Simulation summary

AMSET without the carriers' screening of phonons (r²SCAN's bands fitted to HSE06's, with spin-orbit coupling) gives sulvanite-type Cu₃VTe₄ an AMSET electron drift mobility at T = 900 K of 16 cm² V⁻¹ s⁻¹, a thermoelectric power from AMSET for 10¹⁹ electrons/cm³ at 900 K of -572 uV/K, an AMSET electron mobility along the second-best axis at 900 K of 16 cm² V⁻¹ s⁻¹, a Fröhlich scattering rate for electrons in the pristine material at 900 K of 54.7 per ps, a polar optical phonon (POP) fraction of intrinsic electron scattering at 900 K of 89 % and an n-type electrical conductivity from AMSET at a carrier density of 10¹⁹ cm⁻³ and T = 900 K of 19 S/cm.

harmonic phonons in HSE06 (as a correction to r²SCAN's, with PBEsol+U's Born charges) predicts that trirutile Cr₂TeO₆ has a 1D u_rms (O, 298 K, HSE06) of 0.066 Å and a phonon band centre ω_av of O at the HSE06 level of 511 cm-1.

r2SCAN predicts that Li2AuGa (space group F-43m) has a mass density of 7.93 g/cm³, a signed distance to the hull of all other phases (positive above) of -27 meV per atom, a cohesive energy (E_coh) of 2.88 eV per atom and a Fermi-level density of states of 0.28 per eV per atom.

r2SCAN predicts that cubic Pd₇Te (space group Fm-3m) has a magnetic moment of 0.00 μB/atom.

optB86b-vdW gives BiSb4Te7 (space group P-3m1) a mass density of 6.72 g/cm³, a signed distance to the hull of all other phases (positive above) of 36 meV per atom and a Fermi-level density of states of 0.54 per eV per atom.

r²SCAN+rVV10 predicts that the (0001) surface of SrNi2Ge (space group P63/mmc) (no spin) has a surface energy σ of 1.20 J/m2.

DD-r²SCANH with spin-orbit coupling gives tetragonal LiBeAs (space group P4/nmm) a calculated VBM–CBM gap of 1.84 eV.

r2SCAN gives orthorhombic LiMg₃Zn (space group Cmcm) a mass density of 2.59 g/cm³, a signed distance to the hull of all other phases (positive above) of 15 meV per atom, a cohesive energy (E_coh) of 1.74 eV per atom and a Fermi-level density of states of 0.23 per eV per atom.